According to ωB97X-D3(BJ), the reactant complex of the gas-phase ligand exchange MoH2Cp2 + Al(N(CH3)2)3 → MoH(N(CH3)2)Cp2 + AlH(N(CH3)2)2 (singlet) has an Al–H distance (bond formed in the reaction) of 1.91 Å and a bond order (Mayer) of the Al–H bond formed on going from reactants to products of 0.18.